Calculated properties

Formula, Symmetry, Method, Mean distance between the scandium site and the 8 closest atoms [Å]
O4ScTa, P21/c, DFT-PBE, 2.419